Compound  Space group  Case  Functional  Result
Hg4 Se1 Te4 Zn1  I-4m2, #119  +1% (001) biaxial strain  GGA-PBEsol  V/N 32.3 Å3/atom
Ag1 Ca2 Li1 P2  P-6m2, #187  -  SOGGA11  lowest ω_opt(Γ) (< 0 if imaginary) 63.33 cm^-1